## Ti2Pd2GaSb in Pmm2
HSE06 results
crystal density: 7.543 g/cc
average nearest-neighbor distance ⟨dNN⟩: 2.610 Å